DFT results

ScGaAl2N4 (P4mm), at 6 GPa; MS0; calculated smallest direct gap: 1.339 eV
ordered Mg0.25Zn0.75Se0.75Te0.25 (P3m1); r²SCAN; energy of formation: -0.90 eV per atom
HgF2 (Pnma); HSE; density: 9.498 g/cm³; mean distance to the nearest neighbour: 2.266 Å; lattice constant a: 5.881 Å; lattice constant b: 3.796 Å; lattice constant c: 7.475 Å; mean distance from the Hg site to its 7 nearest neighbours: 2.386 Å
Pd2Ta (Immm); r²SCAN+rVV10; density of states within about 0.2 eV of the Fermi level: 0.553 states/eV per atom; mean Fermi velocity: 5.470 10⁵ m/s
Al3As2Sb (Imm2); DFT-LDA; calculated smallest direct gap: 1.061 eV
HfCdO3 (R-3); r²SCAN+D3(BJ); static permittivity: 14.8
FeNaO6I (P312); MACE-MPA-0+D3(BJ) (machine-learned potential); elastic constant C44: 20.20 GPa; Poisson's ratio (Hill average): 0.281; longitudinal speed of sound in a polycrystal: 5.295 km/s; transverse speed of sound in a polycrystal: 2.924 km/s; elastic Debye temperature: 415.9 K
ordered Al0.25In0.75Se (Pm-3m); AM05; density of states within about 0.4 eV of the Fermi level: 0.464 states/eV per atom; highest zone-centre vibration of the computed cell: 151.4 cm⁻¹
GaCuSr (P4/nmm); GGA-PBEsol; volume: 22.7 Å³ per atom
ordered Mg0.8Zn0.2S0.8Te0.2 (I-4); GGA-PBEsol; shear modulus (Hill average): 18.31 GPa; Young's modulus (Hill average): 49.50 GPa; elastic constant C11: 76.41 GPa; elastic constant C12: 42.12 GPa; elastic constant C13: 48.78 GPa; elastic constant C33: 68.70 GPa
Ag2GeTe3 (Cmc21); r²SCAN (remark: doubtful: the gap is so narrow that the bands may be inverted); hole mass (harmonic mean over directions): 0.271 m_e
Cu3Ni2Zr (P6/mmm); HSE03; density of states within about 0.2 eV of the Fermi level: 0.424 states/eV per atom